Computed values

At the rev-vdW-DF2 level, the reaction H2O* → OH* + H* on Si-terminated IrSi(011) (axes b < a < c) precovered with 5.1 OH per nm² (1.57 nm² cell) (remark: not checked against measurements; the layer rearranges into a higher form than its reference, and a lower one may exist) shows a surface reaction energy ΔE, each adsorbate in its own cell of 0.06 eV.

At the r²SCAN+rVV10 level, the reaction O-H* + O-Mg(OH)* → (O)2Mg* + H2O (condensation; following O-H* + MgCp2 → O-Mg(C5H5)* + CpH and then O-Mg(C5H5)* + H2O → O-Mg(OH)* + CpH; the grafted Mg is bonded to two O and one OH of the surface) on hydroxylated monoclinic HfO2(-111) surface bearing 2.3 terminal OH and 2.3 bridging OH per nm² (1.31 nm² cell) (remark: not checked against measurements) shows a ΔE_rxn (to separated products) of 2.76 eV, a reaction energy with the products still adsorbed of 1.43 eV and an energy cost of releasing the product molecule from the surface into the gas phase of 1.32 eV.

According to r²SCAN+rVV10, the reaction C2H5* → H* + C2H4(g) (β-hydride elimination; the group's β H atom goes to the Ge atom that bore the alkyl) at the two atoms of one dimer (Ge-C2H5 and Ge-H) on otherwise H-terminated Ge(001)-(2×1) (2.56 nm² cell) (remark: not checked against measurements; other bonds change too) has an energy of reaction to the separated products of 2.74 eV, a ΔE_rxn (adsorbed products, before desorption) of 2.57 eV and an E_des (product) of 0.16 eV.

At the RPBE//rev-vdW-DF2 level, the reaction CH2NH2* → CH2NH* + H* on Si/Ti-terminated Ti5Si3(0001) (remark: not checked against measurements; the program warned about an electronic state) shows a surface reaction energy ΔE, each adsorbate in its own cell of -0.71 eV.

According to RPBE//r²SCAN+rVV10, the reaction Pb (adatom) + Si (top layer) → Pb (top layer) + Si (adatom) (an adatom's exchange into the top layer) on clean Si0.75Ge0.25(001)-(2×1) strained to Si (−1.0%) (2.36 nm² cell) (remark: not checked against measurements; one random arrangement of the alloy) has an energy of the products relative to the reactants of 0.39 eV.

According to rev-vdW-DF2, H2* dissociation to 2 H* on Mo3Si(110) (Si-terminated, 8.9 Si/nm² precoverage) (1.35 nm² cell) (remark: not checked against measurements) has a surface reaction energy ΔE, each adsorbate in its own cell of -0.73 eV.

According to r²SCAN+rVV10//rev-vdW-DF2, the surface reaction Co(CO)3(NO)_ads → Co(CO)3_ads + NO_ads at the Co/Si-terminated (110) surface of CoSi2 (remark: this method puts whole depositions too far uphill; a bond is so stretched that an adsorbate may be little more than its pieces; a ligand is bound by another atom than usual) has a surface reaction energy ΔE, each adsorbate in its own cell of -0.42 eV.

At the rev-vdW-DF2 level, Mo(NH3)(PF3)5* → Mo(NH2)(PF3)5* + H* on the Mo/N-terminated β-Mo2N(001) surface (remark: this method puts whole depositions too far uphill) shows a surface reaction energy ΔE, each adsorbate in its own cell of -0.92 eV.

At the PBE0-D3(BJ) on r²SCAN+rVV10 geometries level, the reaction Si-C + H2S → Si-SH + H-C of one molecule with one Si-C bond in hydrogenated amorphous SiC with 42 atomic percent hydrogen (simulated as Si40C44H60) (at one 1.9 Å bond picked for a low transition state, with the attacked Si bonded to 4 C, and the leaving C to 4 Si at angles of 84°, 104° and 136° to the bond) (remark: the same calculation in r2SCAN+rVV10 missed its lab check on reaction energies; the glass is a bond-switching model) shows a reaction energy relative to the gas-phase molecule and the pristine glass (negative = exothermic) of 0.43 eV.

At the r²SCAN+rVV10 level, the etch step (*N)2(*NH)Si(NH2) + HF(g) + NH3(g) → (*N)(*NH)SiF(NH2) + *NH + NH3(g) (HF breaking the Si-N back bond (to *N), with NH3 as the proton's relay) on β-Si3N4(0001) surface with 6.0 NH2 and 6.0 NH groups per nm² (1.50 nm² cell) (remark: not checked against measurements) shows a reaction energy at infinite separation of both reactants and products of 0.55 eV, an E_rxn at the best site found, isolated reactants to isolated products of -0.41 eV and a reaction energy from the separated reactants to the adsorbed products, before desorption of 0.24 eV.

At the RPBE//rev-vdW-DF2 level, NH3* + Cl* → NH2* + HCl* on Ir(111) (7.8 Cl/nm² precoverage) (1.03 nm² cell) (remark: not checked against measurements; the layer rearranges into a higher form than its reference, and a lower one may exist; the search may have missed a lower arrangement of the layer) shows a surface reaction energy ΔE, each adsorbate in its own cell of 0.98 eV.

According to rev-vdW-DF2, the reaction ZrCp2Cl* → ZrCpCl* + (Cp)* on Al-terminated D023-ZrAl3(110) (remark: this method puts whole depositions too far uphill) has a surface reaction energy ΔE, each adsorbate in its own cell of -0.26 eV.

At the r²SCAN+rVV10//rev-vdW-DF2 level, *Rh(CH2CHCHCH) → *Rh + *CH2CHCHCH on Rh(100) (remark: this method puts whole depositions too far uphill) shows a surface reaction energy ΔE, each adsorbate in its own cell of -0.06 eV.

According to rev-vdW-DF2, NH3* dissociation to NH2* + H* on C2H5/Ru(0001) with 3.9 C2H5 species/nm² (1.02 nm² cell) (remark: not checked against measurements) has a surface reaction energy ΔE, each adsorbate in its own cell of -0.27 eV.

According to PBE0-D3(BJ) on r²SCAN+rVV10 geometries, the reaction La-O + H2 → La-H + H-O of one molecule with one La-O bond in La2O3 in non-crystalline form (mean over 3 typical bonds) (remark: the same calculation in r2SCAN+rVV10 missed its lab check on reaction energies; a learned potential made the glass; the search is unsure in glasses with a metal; many such bonds gave no path; at some sites the attacked bond doesn't fully break; the product is barely a minimum; at some sites it includes a lasting rearrangement of the glass) has a reaction energy relative to the gas-phase molecule and the pristine glass (negative = exothermic) of 0.36 eV.

According to rev-vdW-DF2, HCHO* dissociation to HCO* + H* on CO/Mo(110) with 12.5 CO species/nm² (1.12 nm² cell) (remark: not checked against measurements) has a surface reaction energy ΔE, each adsorbate in its own cell of -0.33 eV.

At the RPBE//r²SCAN+rVV10 level, the reaction Ga(CH3)3(g) → Ga(CH3)2* + CH3* (dissociative adsorption; Ga(CH3)2 goes to the As atom and CH3 to the Al atom) at two bonded surface atoms (bare Al and bare As) on clean (110) face of GaAs (1.35 nm² cell) (remark: not checked against measurements) shows a reaction energy ΔE, separated reactants → product of -0.41 eV.

At the rev-vdW-DF2 on r²SCAN+rVV10 geometries level, the reaction Zn-O + H2 → Zn-H + H-O of one molecule with one Zn-O bond in InGaZnO4 in non-crystalline form (at one 1.99 Å bond picked for a low product, with the attacked Zn bonded to 4 O, and the leaving O to 1 Ga, 1 Zn and 1 In at angles of 100° and 116° to the bond) (remark: the same calculation in r2SCAN+rVV10 missed its lab check on reaction energies; a learned potential made the glass; other bonds change too; the search is unsure in glasses with a metal; reducing the cations instead may be far more favourable; includes a lasting rearrangement of the glass) shows a reaction energy relative to the gas-phase molecule and the pristine glass (negative = exothermic) of -0.25 eV.

At the PBE0-D3(BJ) on r²SCAN+rVV10 geometries level, the reaction Si-O + CH3OH → Si-OCH3 + H-O of one molecule with one Si-O bond in SiOCN glass (H atomic fraction 11%, model stoichiometry Si40O40N18C10H14) (mean over 3 typical bonds) (remark: the same calculation in r2SCAN+rVV10 missed its lab check on reaction energies; the glass is a bond-switching model; at some sites the attacked bond doesn't fully break) shows a reaction energy relative to the gas-phase molecule and the pristine glass (negative = exothermic) of 1.45 eV.

According to rev-vdW-DF2//r²SCAN+rVV10, the ligand transfer O* + COCl2 → O-COCl* + Cl*, which hands Cl to a top Al atom (originally bonded to 3 O) on clean a-Al2O3 (1.11 nm² cell) (remark: not checked against measurements; one patch of a glass that a learned potential made; the ligand ends on another atom) has a ΔE_rxn (separated reactants → product) of -2.03 eV.

According to ωB97M-V//r²SCAN+rVV10, the etch step (*Ge)GeF3 → *GeF + GeF2(g) (GeF2 leaving; once the site has reacted with 2 F2) on 2×1-reconstructed Si0.5Ge0.5(100) surface, one F per dimer atom (1.22 nm² cell) (remark: not checked against measurements; one random arrangement of the alloy; other bonds change too) has a surface reaction energy before product desorption of 0.57 eV.

According to optB88-vdW//rev-vdW-DF2, the dissociation of adsorbed SiCl3I into adsorbed SiCl3 and I on Mo/Si-terminated tetragonal MoSi2(110) (remark: not checked against measurements) has a surface reaction energy ΔE, each adsorbate in its own cell of -0.44 eV.

At the RPBE//rev-vdW-DF2 level, the surface reaction NiCl2(ads) + H(ads) → NiCl(ads) + HCl(ads) on Ni(111) (remark: this method puts whole depositions too far uphill) shows a surface reaction energy ΔE, each adsorbate in its own cell of 1.53 eV.

According to r²SCAN on r²SCAN+rVV10 geometries, the reaction Zn-O + H2 → Zn-H + H-O of one molecule with one Zn-O bond in Zn2SiO4 in non-crystalline form (at one 2.07 Å bond picked as typical, with the attacked Zn bonded to 5 O, and the leaving O to 1 Si and 3 Zn at angles of 96°, 117° and 121° to the bond) (remark: the same calculation in r2SCAN+rVV10 missed its lab check on reaction energies; a learned potential made the glass; other bonds change too; the search is unsure in glasses with a metal; reducing the cations instead may be far more favourable) has a reaction energy relative to the gas-phase molecule and the pristine glass (negative = exothermic) of 1.61 eV.